| Compound | Space group | Functional | Result |
|---|---|---|---|
| LiVTc2O6 | R3 | r2SCAN meta-GGA | D_calc 5.66 g cm⁻³; ΔE vs. competing phases 47 meV/atom; cohesive energy per atom 5.58 eV per atom |
| KBa2Cd3Pb3 | P6_3/mcm, hexagonal | r2SCAN meta-GGA | D_calc 6.68 g cm⁻³; ΔE vs. competing phases 48 meV/atom; cohesive energy per atom 2.29 eV per atom; electronic density of states at the Fermi level N(E_F) 0.53 per eV per atom |